Simulation summary

hexagonal CrS in P6_3/mmc by DFT (r2SCAN) -> density 4.37 g/cm³, cohesive energy 4.09 eV/atom, states at Fermi level 0.401 per eV per atom; vs experiment: density = 4.85 g/cm³ (hexagonal); CrS (phase not stated): cohesive energy = 4.27 eV per atom (heats of formation)
rutile GeO2 in P4_2/mnm by AFQMC on cohesion (against r2SCAN) -> correction by AFQMC to the cohesive energy 0.07 eV per atom
hexagonal BaSr2S3 in P6_3/mmc by hybrid DFT (HSE06) -> computed least direct gap 3.67 eV
BiPa4Te3 in Im-3m by DFT (PBEsol) (remark: the magnetic order is undecided) -> largest atomic moment 0.41 μB, magnetisation 0.12 T, size of the spin polarisation at Fermi level 35 %, lead of parallel spins over the best other order 2 meV per magnetic atom
tetragonal K2MgSbI in P4/nmm by a fit to the RPA's screening (on r2SCAN's bands) -> inverse range of the screening 1.08 Å⁻¹
α-CdSO4 by r2SCAN+rVV10 -> computed band gap 4.03 eV
triclinic PHCl2 in P-1 by r2SCAN+D4 -> density 1.93 g/cm³, energy above competing phases 59 meV/atom
monoclinic SCl2·H2O in P2_1 by r2SCAN+D4 -> net moment 0.00 μB/atom
orthorhombic Ba2MnFeO5 in Aem2 by PBE+U -> net moment 0.00 μB/atom
rhombohedral GdBiSe3 in R3m by r2SCAN+rVV10 -> largest atomic moment 6.98 μB, magnetisation 0.00 T, lead of parallel spins over the best other order -1 meV per magnetic atom
CsCl-type TlBr in Pm-3m by DFT (r2SCAN) -> electronic permittivity behind the polarons 5.45, static permittivity behind the polarons 56.4, mean energy of the longitudinal polar phonons 13 meV
monoclinic PaCl4F in Cc by r2SCAN+rVV10 -> volume 28.5 Å³/atom
Na2PdTe2 in C2/m by r2SCAN+rVV10 -> density 4.94 g/cm³, cohesive energy 3.12 eV/atom
CrGeTe3 in R-3 by DFT (PBE) -> energy of formation -0.16 eV/atom
orthorhombic Rb3AlAs2 in Ibam by r2SCAN+rVV10 -> energy of formation -0.64 eV/atom
orthorhombic SrNi4CuSi3 in Cmcm, NM calculation by DFT (r2SCAN) -> energy of formation -0.49 eV/atom
Cs2MgMnF6 in P4/mmm by hybrid DFT (HSE06) -> net moment 0.00 μB/atom
orthorhombic Y6Rh2Sn in Immm, NM calculation by DFT (r2SCAN) -> energy of formation -0.68 eV/atom
La2SbI2 in P-3m1 by r2SCAN+rVV10 -> density 5.52 g/cm³, energy above competing phases -31 meV/atom, cohesive energy 4.48 eV/atom, states at Fermi level 0.36 per eV per atom
cubic NaPF6 in Fm-3m by hybrid DFT (HSE06) -> computed band gap 9.80 eV
MnV4O5 in P21/m by r2SCAN+U -> computed least direct gap 1.61 eV
tetragonal CsAu2Hg2 in I4/mmm by r2SCAN+rVV10 -> net moment 0.00 μB/atom
rhombohedral BeSn(BO3)2 in R-3 by DFT (r2SCAN) -> density 4.81 g/cm³, cohesive energy 5.94 eV/atom
monoclinic CaBe(CO3)2 in C2 by DFT (r2SCAN) -> computed band gap 6.00 eV